First-principles data

first-order saddle point on the gas-phase protolysis pathway from TaBr<sub>2</sub>F<sub>3</sub> + HF to TaBrF<sub>4</sub> + HBr, singlet reaction channel by ωB97X-D3(BJ) → magnitude of the imaginary frequency 675 cm-1, total Hirshfeld charge on the first reactant's atoms 0.03 e